Calculations on C15H13N5O2 [Pc] with r²SCAN+rVV10 yield a mean electron effective mass of 4.70 m_e.